Calculated properties

| compound | symmetry | case | experimental value | theory | remark | result |
|---|---|---|---|---|---|---|
| Ru2AuAl3 | P4/mmm | - | - | r2SCAN | doubtful | electron-phonon coupling constant λ 0.173 |
| rocksalt niobium carbide | - | - | electron–phonon coupling constant 0.72 | r2SCAN | doubtful | electron-phonon coupling constant λ 1.035; electrons' mean free path at 300 K 3.060 nm |
| C2 Ge2 Ti3 V1 | P3m1, #156 | - | - | r2SCAN | doubtful | electron-phonon coupling constant λ 0.553 |
| Cu3Au-type PdCu₃ | - | - | - | PBEsol | - | electron-phonon coupling constant λ 0.115; electrons' mean free path at 300 K 32.57 nm |
| Mo2 Ni1 Rh1 | Pmm2, #25 | on the lattice of Mo2IrRh | - | PBEsol | - | electron-phonon coupling constant λ 0.438; electrons' mean free path at 300 K 4.687 nm |
| Co3 Rh1 Ru2 Ta2 | C2/m, #12 | - | - | r2SCAN | - | electron-phonon coupling constant λ 0.374; electrons' mean free path at 300 K 6.486 nm |
| C4 Nb3 Ti1 | Cmmm, #65 | - | - | r2SCAN | - | electron-phonon coupling constant λ 0.783; electrons' mean free path at 300 K 3.919 nm |
| Hf1 N4 Ta1 V2 | Pmm2, #25 | on the lattice of TaNbV2N4 | - | r2SCAN | - | electron-phonon coupling constant λ 0.384; electrons' mean free path at 300 K 3.475 nm |
| Al1 C4 Hf1 Ta2 | Pmmm, #47 | - | - | r2SCAN | - | electron-phonon coupling constant λ 0.573; electrons' mean free path at 300 K 6.920 nm |
| Ca1 Si2 Y1 | Amm2, #38 | - | - | r2SCAN | - | electron-phonon coupling constant λ 0.362; electrons' mean free path at 300 K 5.590 nm |
| TaV2W3 | Amm2 | on the lattice of TaNb2W3 | - | PBEsol | - | electron-phonon coupling constant λ 0.494; electrons' mean free path at 300 K 6.323 nm |
| Ru2RhPt | P2/m | - | - | r2SCAN | - | electron-phonon coupling constant λ 0.590; electrons' mean free path at 300 K 4.499 nm |
| C1 N2 V1 W2 | Amm2, #38 | on the lattice of NbW2CN2 | - | r2SCAN | - | electron-phonon coupling constant λ 0.479; electrons' mean free path at 300 K 5.148 nm |
| rutile-type ruthenium dioxide | - | +1.5% uniaxial strain along [100], other dimensions held | - | PBEsol | - | electron-phonon coupling constant λ 1.083; electrons' mean free path at 300 K 4.245 nm |
| HfTiNb6 | Cmmm | - | - | PBEsol | doubtful | electron-phonon coupling constant λ 1.884; electrons' mean free path at 300 K 1.251 nm |
| Al1 La1 | Pm3̄m, #221 | on the lattice of MgLa | - | PBEsol | - | electron-phonon coupling constant λ 0.213; electrons' mean free path at 300 K 12.69 nm |
| Al7 Ru1 | P1̄, #2 | - | - | r2SCAN | - | electron-phonon coupling constant λ 0.703; electrons' mean free path at 300 K 4.807 nm |
| Ag1 Lu1 Mg1 Pd1 | F4̄3m, #216 | - | - | r2SCAN | - | electron-phonon coupling constant λ 0.468; electrons' mean free path at 300 K 7.196 nm |
| Lu3NbN4 | Cmmm | on the lattice of Sc3NbN4 | - | PBEsol | - | electron-phonon coupling constant λ 0.525; electrons' mean free path at 300 K 9.542 nm |
| Hf1 Ni1 Ti1 | Fmmm, #69 | on the lattice of TiTaNi | - | r2SCAN | - | electron-phonon coupling constant λ 0.477; electrons' mean free path at 300 K 2.625 nm |
| Al1 Cu4 Sc1 | F4̄3m, #216 | - | - | PBEsol | doubtful | electron-phonon coupling constant λ 0.105; electrons' mean free path at 300 K 21.33 nm |
| La2 Si3 | Imm2, #44 | - | - | r2SCAN | doubtful | electron-phonon coupling constant λ 0.295; electrons' mean free path at 300 K 5.603 nm |
| iridium oxide | Pa3̄, #205 | - | - | PBEsol | - | electron-phonon coupling constant λ 0.346; electrons' mean free path at 300 K 5.161 nm |
| Nb2 Si6 W1 | C222, #21 | on the lattice of V2WSi6 | - | r2SCAN | - | electron-phonon coupling constant λ 0.323; electrons' mean free path at 300 K 8.848 nm |